DFT results

With r2SCAN, we obtain for the Rh_Sb[0] defect in zirconium rhodium antimonide Zr6RhSb2 (P31m) (periodic cell with 27 atoms) a DOS near EF (about ±0.4 eV) of 0.835 states/eV per atom.
With PBEsol, we obtain for the Al_Fe[0] defect (14-fold site) in Fe10GaAl5 intermetallic (C2) (periodic cell with 32 atoms) a DOS near EF (about ±0.4 eV) of 0.765 states/eV per atom, a spin polarization around the Fermi energy of -38.80 %, a total spin magnetic moment of the cell of 35.05 Bohr magnetons and a largest single-site spin moment (m_max) of 2.388 Bohr magnetons.
With r2SCAN, we obtain for the Cd_Bi defect in Pd9Al2Bi intermetallic (P4/mmm) (1-in-4 replacement) a DOS near EF (about ±0.4 eV) of 0.527 states/eV per atom.
Calculations on the Zn_Bi defect (site 2 of 2) in rhombohedral BaBiO3 (1-in-6 replacement) with PBEsol yield a DOS near EF (about ±0.4 eV) of 0.088 states/eV per atom.
With r2SCAN, we obtain for the Au_Pt defect in platinum nickel selenide Pt3NiSe8 (R-3m) (1-in-12 replacement) a DOS near EF (about ±0.4 eV) of 0.269 states/eV per atom.
Calculations on Re3 S4 Sn1 Te4 (R3m) with r2SCAN+SOC yield a DOS near EF (about ±0.4 eV) of 0.400 states/eV per atom.
Calculations on Lu substituting for Sc (4-fold site) in Sc5Si2Sb (Fmmm) (1 in 20) with PBEsol yield a DOS near EF (about ±0.4 eV) of 1.195 states/eV per atom.
With r2SCAN, we obtain for the iron nickel phosphide Fe2NiP (P1) a DOS near EF (about ±0.4 eV) of 0.617 states/eV per atom, a spin polarization around the Fermi energy of -46.88 % and a largest single-site spin moment (m_max) of 2.747 Bohr magnetons.